Calculated properties

the reaction CH2C* → CHC* + H* on Mo/N-terminated β-Mo2N(001)
functional: r²SCAN+rVV10//rev-vdW-DF2
remark: the same calculation in rev-vdW-DF2 missed its lab check; the program warned about an electronic state
Ea from the adsorbed reactant: 0.79 eV

CH2OH_ads → HCHO_ads + H_ads on silicon-terminated NbSi2(10-12)
functional: optB88-vdW//rev-vdW-DF2
remark: the same calculation in rev-vdW-DF2 missed its lab check
Ea from the adsorbed reactant: 0.79 eV

Si–N bond scission in SiN* to give Si* and N* on Ni/Si-terminated NiSi(111)
functional: optB88-vdW//rev-vdW-DF2
remark: the same calculation in rev-vdW-DF2 missed its lab check
Ea from the adsorbed reactant: 0.84 eV

the reaction CNH2* → NH2* + C* on Si-terminated HfSi(210) (axes b < c < a)
functional: r²SCAN+rVV10//rev-vdW-DF2
remark: the same calculation in rev-vdW-DF2 missed its lab check
Ea from the adsorbed reactant: 1.61 eV